LDA predicts that Sn2S3Se (space group P2/m) (remark: doubtful: it includes the strain energy of another functional's geometry) has a ΔE relative to the P21/m configuration of 1.111 meV/atom.
r²SCAN0 predicts that BiSbSeTe<sub>2</sub> (space group P2/m) (remark: doubtful: it includes the strain energy of another functional's geometry) has a ΔE relative to the P21/m configuration of 0.983 meV/atom.
PBE+D3(BJ) gives BiSbTe<sub>3</sub> (space group Cm) a ΔE relative to the P21/m configuration of 0.877 meV/atom.
SevenNet-0 (machine-learned potential) gives the tantalum vanadium carbide Ta<sub>3</sub>VC<sub>4</sub> (space group Cmmm) a ΔE relative to the P21/m configuration of 16.26 meV/atom.
PBE predicts that Pt<sub>2</sub>SSe<sub>3</sub> (space group P2/m) (remark: doubtful: it includes the strain energy of another functional's geometry) has a ΔE relative to the P21/m configuration of 1.422 meV/atom.